Within r2SCAN+U, Mn(CO3)2 (space group P21/c) is found to have a dE_g/dP of 36.9 meV/GPa, a computed bandgap volume deformation potential αV of -1.47 eV, a computed direct band gap deformation potential ∂Eg,dir/∂ln V of -1.56 eV, a volume scaling exponent of the magnetic moment of 0.26 and an incompressibility K of 39.9 GPa.

cobalt gallium oxide (CoGaO3) (space group R-3, rhombohedral) was studied in r²SCAN, where its Eg (r2SCAN, no SOC) equals 1.94 eV.

BaTiO3 (barium titanium oxide) (space group P-3m1, trigonal) was studied in r²SCAN, where its mh* (ab plane) equals 3.2 mₑ and its hole effective mass along [001] equals 22 mₑ.

SrC2O4·H2O (space group P-1) was studied in r2SCAN shifted to the HSE06 gap, where its n(589 nm) at 56° from the a axis equals 1.47, its refractive index at 589 nm at 17° to the c axis equals 1.58 and its index of refraction at 31° to the b-axis for a wavelength of 589 nm equals 1.66.